Calculated properties

α-quartz SiO2(0001) with 9.7 geminal silanols per nm² and an OH-for-Cl exchange density of 6.3 nm⁻², one impact of a neutral 50 eV Ar atom, perpendicular impact on a slab at 0 K, lateral offsets of 1.52 Å from Cl lying 0.7 Å above the uppermost host atom and 1.33 Å from O lying 2.2 Å below it, depth positive below that atom | r2SCAN molecular dynamics (remark: the total energy wasn't well conserved; one trajectory, not a mean) | projectile KE after 27 fs 37.16 eV | projectile KE after 31.9 fs 36.34 eV | projectile KE after 41.8 fs 25.30 eV | projectile KE after 49.9 fs 19.85 eV | projectile KE after 104.9 fs 2.00 eV | projectile KE after 278.9 fs 0.36 eV